Computed values

With ωB97M-V/SMD//B3LYP-D4 with no outer waters, we obtain for aqueous [Sr(C2HO4)(H2O)6]⁺ (dodecahedral, singlet, ligand bound by 2 carboxyl O, protonated at carboxyl O; ligand, in any protonation state: oxalate) a Sr IAO atomic charge of 1.78 e, an IAO charge on the oxalate ligand of -0.93 e, a ⟨q_IAO⟩ of the H₂O ligands of 0.03 e and a highest IAO charge on any H atom of 0.434 e.